| compound | symmetry | case | theory | remark | result |
|---|---|---|---|---|---|
| W2Si3Ge | Amm2 | - | r²SCAN | - | lattice parameter a 4.585 angstrom; b 4.585 angstrom; lattice constant c 7.896 angstrom; crystal density 10.50 g/cm³; mean nearest-neighbour (NN) spacing 2.604 angstrom; shortest interatomic distance 2.576 angstrom |
| WMoSi3C5 | R3m | Ge_C center (next to 1 Mo and 3 Si), sublattice concentration 1/20 | r²SCAN | - | lattice parameter a 3.118 angstrom; lattice constant c 41.70 angstrom; mean dopant–neighbour distance over the 4 closest atoms 2.288 angstrom; relative change in mean atomic volume 3.016 % |
| RhNiCuZn | F-43m | (110) surface, 6.1 Å film | r2SCAN+rVV10 | - | magnetic moment per atom 0.19 μ_B/atom |
| YNi2CuGa4 | R-3m | - | N12 | - | calculated band gap E_g 0.00 eV |
| Sr4Mg5La | P4/mmm | - | HSE | - | calculated band gap E_g 0.00 eV |
| NbSn2(001) surface | I4/mmm | 18.5 Å thick | r2SCAN+D3(BJ)-ATM | - | mean density of states in a window of roughly ±0.2 eV centred on E_F 0.455 states/eV per atom |
| Rh2Sn3 | P63/mmc | (11-20) surface, 8.3 Å film | r²SCAN | - | vacuum work function 4.52 eV |
| Ni5Sb2 | P-1 | Au substituting for Ni (site 3 of 4), 1 in 20 | HSE | doubtful: the cells may differ in a second way, such as a distortion that only some of them made, so their differences needn't come from the stated change | mean density of states in a window of roughly ±0.4 eV centred on E_F 0.465 states/eV per atom |
| ruthenium(III) iodide | P-31m | V_Ru^× center, in the iodine-rich limit, using a cell of 24 atoms | rVV10 | doubtful: the reference from which the result counts may be unsound | formation energy -1.31 eV |
| Ba5Au2Bi | Fmmm | Rb substituting for Ba (14-fold site), 1 in 20 | r²SCAN | doubtful: it includes the strain energy of another functional's geometry | ΔE_sub 0.45 eV |
| Ca3Zn2Ge4 | C2/m | (010) surface, 4.2 Å film | optB88-vdW | doubtful: it includes the strain energy of another functional's geometry | surface energy per unit area 0.94 J m-2 |
| TiPd3 | I4/mmm | (100) surface, 9.7 Å film | GGA-PBEsol | - | vacuum work function 4.57 eV |